r²SCAN+U predicts that K2Cu3Zn(PO4)3F (P21/m) has a mean Bader basin volume V_Bader of K of 19.1 Å^3, a mean Bader basin volume V_Bader of Cu of 10.0 Å^3, a mean Bader basin volume V_Bader of Zn of 10.6 Å^3, a mean Bader basin volume V_Bader of P of 2.8 Å^3, a mean Bader basin volume V_Bader of O of 14.8 Å^3 and a mean Bader basin volume V_Bader of F of 12.1 Å^3.

DFT-r2SCAN gives InZn2ZrHf (Amm2, no. 38) an imaginary dielectric function ε_2 (interband only) at 3 eV of 14 and an imaginary dielectric function ε_2 (interband only) at 5 eV of 10.

DFT-HSE06 predicts that TiSc2S4 (C2/m, no. 12) has a calculated band gap of 1.04 eV.

r²SCAN+rVV10 gives Ag6Br5Cl (P3m1, no. 156) a m_n* parallel to the (001) plane of 0.32 m₀ and a c-axis electron effective mass of 0.27 m₀.

r²SCAN+U gives Tl2InPuCl6 (P21/c) a heat of formation of -1.64 eV atom⁻¹.

r²SCAN+rVV10 shifted to the HSE06 gap predicts that C30H26Cu3N4O10 (P-1, no. 2) has a static index of refraction (electronic only) of 1.94, an ε_∞ of 3.75, a real refractive index (589 nm) of 2.14, a long-wavelength birefringence of 0.622, a birefringence (λ = 589 nm) of 0.940 and a direct optical absorption onset E_onset at 1 μm⁻¹ of 2.16 eV.

r²SCAN+U+rVV10 shifted to the HSE06 gap gives VSnRb2I6 (Fm-3m, no. 225) a static index of refraction (electronic only) of 2.16, an ε_∞ of 4.67, a real refractive index (589 nm) of 2.32, an Abbe number of 8.3, a direct optical absorption onset E_onset at 1 μm⁻¹ of 3.14 eV and a calculated offset of the absorption onset above the band gap of 0.15 eV.

DFT-r2SCAN predicts that GaNbRh2 (P4/mmm, no. 123) has an average volume per atom of 14.6 Å³ per atom.

DFT-r2SCAN predicts that NiAsF (P2_1, no. 4) has a F 2p PDOS per atom integrated over occupied states of 5.7 and a centre of gravity of the occupied F 2p states with respect to the top of the valence band of -5.55 eV.

r²SCAN+SOC predicts that C20H10F10 (P-1, no. 2) has a SOC-induced valence-band spin splitting of 0.00 meV, a linear-in-k valence-band spin-splitting parameter of 0.00 eV Å, a magnitude of the conduction-band spin splitting of 0.00 meV and a spin-splitting parameter α of the conduction band of 0.00 eV Å.

DFT-r2SCAN gives Ga2Sr3Ba2 (C2/m, no. 12) a heat of formation of -0.25 eV atom⁻¹.

DFT-r2SCAN gives In2Y5Ge2 (Cmce, no. 64) a real dielectric function ε_1(633 nm) of 0.77 and an imaginary permittivity ε″ at 633 nm of 14.

DFT-HSE06 predicts that La2NiOsO6 (R-3) has a size of the largest magnetic moment inside any nickel atomic sphere of 1.69 μB and a size of the largest magnetic moment inside any osmium atomic sphere of 1.00 μB.

DFT-r2SCAN gives In9Zn2Y3 (Immm, no. 71) a mean Bader basin volume V_Bader of Y of 18.8 Å^3, a mean Bader basin volume V_Bader of Zn of 18.8 Å^3 and a mean Bader basin volume V_Bader of In of 26.8 Å^3.

DFT-r2SCAN gives La8Si5ON14 (P-1, no. 2) a heat of formation of -1.71 eV atom⁻¹.

r²SCAN+rVV10 predicts that BiK2RbCl6 (R3, no. 146) has a magnitude of C_Q(Bi) of 10.4 MHz and a Bi NQR frequency ν_NQR (highest line) of 1.73 MHz.